With HSE06, we obtain for a (001) slab of Zn2Fe in I4_1/amd (10.9-Å-thick slab) a calculated energy gap of 0.00 eV.
With optB86b-vdW+U, we obtain for the neutral point defect Vac(Ca) in CaUO4 in R-3m (24-atom supercell) a calculated largest spacing between adjacent energy levels near the Fermi level of 2.835 eV and a calculated HOMO-LUMO gap of 0.000 eV.
With AM05, we obtain for Fe5B2 in Cmmm (remark: doubtful: it includes the strain energy of another functional's geometry) a ΔHf of -0.25 eV per atom.
With r2SCAN+SOC, we obtain for HfZrTi2As2 in I4mm a density of states within about 0.4 eV of the Fermi energy of 0.531 states/eV per atom.